First-principles data

Formula & System & Method & min. nonbonded d(H···Se), H in adsorbate, Se in surface [Å] \\
\hline
iPrOH adsorbed on a free monolayer of WSe2 & intact molecule, surface coverage 0.66 nm^-2 & r2SCAN+rVV10 & 2.92 \\